Computed values

We ran PBEsol on Ba2ScAgO4 (space group P4/mmm) (remark: without LO-TO splitting) and found that its top zone-centre optical mode is 620 cm-1.
When MgPd₃Pt₂ (space group #164) (using the MgPd₃Ag₂ cell parameters) is calculated with HSE06 (remark: without LO-TO splitting), the top zone-centre optical mode is 233 cm-1.
We ran r2SCAN on CuP₃Si₂ (space group #44) (remark: without LO-TO splitting) and found that its top zone-centre optical mode is 529 cm-1.
We ran SG4 on L12 HfPt₃ (biaxially strained by -1.5% in the (001) plane) (remark: without LO-TO splitting) and found that its top zone-centre optical mode is 182 cm-1.
When ordered CsCl₀.₂I₀.₈ (space group #71) is calculated with PET-MAD-S 1.6 (machine-learned potential) (remark: without LO-TO splitting), the top zone-centre optical mode is 105 cm-1.
When ordered CdSiP₁.₅Sb₀.₅ (space group #5) is calculated with MACE-MPA-0 (machine-learned potential) (remark: without LO-TO splitting), the top zone-centre optical mode is 410 cm-1.
When Ti2Se (space group P63/mmc) is calculated with r2SCAN (remark: without LO-TO splitting), the top zone-centre optical mode is 334 cm-1.
When RaMgPH (space group P3m1) (on the lattice of RaMgAsH) is calculated with PBEsol (remark: without LO-TO splitting), the top zone-centre optical mode is 930 cm-1.